Computed values

When CaSnO3 (Pnma) is measured, the bulk modulus is 163 GPa. Within DFT-PBEsol, cubic perovskite calcium tin oxide is found to have a bulk modulus of 139 GPa.
Within DFT-PBE, PtCu3 (Pm-3m) (on the lattice of PtNi3) is found to have a bulk modulus of 227 GPa.
La2RuAlO6 (P4/mmm) was studied in PET-OMat-S (machine-learned potential), where its bulk modulus equals 186 GPa.
KRbBi2F8 (P2/m) was studied in SevenNet-0+D3(BJ) (machine-learned potential), where its bulk modulus equals 46 GPa.
NbTaSi2 (P4/mmm) was studied in DFT (LDA), where its bulk modulus equals 172 GPa.
ScBi2FeO6 (R3) was studied in SevenNet-l3i5 (machine-learned potential), where its bulk modulus equals 104 GPa.
Within SevenNet-0 (machine-learned potential), ZrNbO4 (P-4m2) is found to have a bulk modulus of 138 GPa.
Within PET-OMat-S (machine-learned potential), MnFeNi6 (P4/mmm) is found to have a bulk modulus of 171 GPa.
Within PET-MAD-S 1.6+D3(BJ) (machine-learned potential), GaAl3As3Sb (R3m) is found to have a bulk modulus of 64 GPa.
Within DFT-PBEsol, SiSn (Fm-3m) is found to have a bulk modulus of 75 GPa.
TiTaCo6 (P4/mmm) was studied in PET-OMat-S (machine-learned potential), where its bulk modulus equals 209 GPa.
Within PET-OMat-S (machine-learned potential), LuAlN2 (P4/mmm) is found to have a bulk modulus of 192 GPa.
Within GFN1-xTB (tight binding), AlB3N2As2 (P3m1) is found to have a bulk modulus of 168 GPa.
Na2AgBiSb2 (P-4m2) was studied in PET-MAD-S 1.6 (machine-learned potential) (remark: doubtful: it relaxed to a cell whose proportions differ from the given one's by over 8%), where its bulk modulus equals 24 GPa.
Within PET-OMat-S (machine-learned potential), Zr10Ge7 (P-31m) is found to have a bulk modulus of 115 GPa.
Measurements on Ni (Fm-3m) find a bulk modulus of 176 GPa (fcc, polycrystal). Within DFT-PBE, nickel is found to have a bulk modulus of 195 GPa.